Computed values

compound, symmetry, case, method, remark, substitution energy [eV]
tetragonal strontium hafnate, -, "substitutional cadmium impurity at the strontium site (Cd_{Sr}), 1 of 8 replaced", DFT-LDA, doubtful: it includes the strain energy of another functional's geometry, 5.10
Sr₂Ru₂O₇ (strontium ruthenium oxide), I4₁/amd, "substitutional selenium impurity at the oxygen site (Se_{O}) (next to 4 Sr), 1 of 28 replaced", r²SCAN, doubtful, 4.12
A15 SnMo₃, Pm3̄n, "substitutional sodium impurity at the tin site (Na_{Sn}), 1 of 8 replaced", vdW-DF3-opt1, doubtful: it includes the strain energy of another functional's geometry, 3.00
Al₂In₄NP₅, Pm, "substitutional germanium impurity at the aluminum site (Ge_{Al}) (site 2 of 2), 1 of 4 replaced", r²SCAN, -, 1.85
MgZrSb₂ (magnesium zirconium antimonide), P3̄m1, "substitutional copper impurity at the magnesium site (Cu_{Mg}), 1 of 9 replaced", r²SCAN, -, 1.42
Sn₂Zn₂P₃Sb, C2, "substitutional bismuth impurity at the antimony site (Bi_{Sb}), 1 of 4 replaced", GGA-PBEsol, -, 0.38
Sc3GaN4, C2/m, "Ge substituting for Ga, 1 in 4", r2SCAN+SOC, -, 1.67
Rh7Pt5, C2/m, "Fe substituting for Rh (next to 5 Pt and 7 Rh), 1 in 21", r²SCAN, doubtful: it includes the strain energy of another functional's geometry, -0.84